First-principles data

Formula  System  Functional  Result
polar Pca2₁ phase of Hf₀.₅Zr₀.₅O₂ with 3.12 cat.% Ca and compensating vacancies on 1.56% of O sites  (001) film at -2% biaxial strain, one quasi-random Zr16Hf15CaO63 cell  r²SCAN+rVV10  density 8.206 g/cm³; effective polar phonon frequency 321 cm-1
O-deficient, Ag-doped monoclinic ZrO₂ (P21/c), 6.25% of cation sites holding Ag and 4.69% of O sites empty for charge neutrality  stress-free, one quasi-random Zr30Ag2O61 cell  r²SCAN+rVV10  density 5.789 g/cm³; effective polar phonon frequency 346 cm-1
wurtzite AlN with Zn on 8.33% of the cation sites and Hf on 8.33% of the cation sites  (0001) film at +1% biaxial strain, one quasi-random Al40Zn4Hf4N48 cell  r²SCAN+rVV10  density 4.299 g/cm³; effective polar phonon frequency (perpendicular to c) 621 cm-1; effective polar phonon frequency (along c) 522 cm-1
O-deficient, Y-doped monoclinic HfO₂ (P21/c), 12.5% of cation sites holding Y and 3.12% of O sites empty for charge neutrality  clamped to the polar phase's (001) plane at 0% biaxial strain, in its own lowest orientation, one quasi-random Hf28Y4O62 cell  r²SCAN+rVV10  density 9.484 g/cm³; effective polar phonon frequency 339 cm-1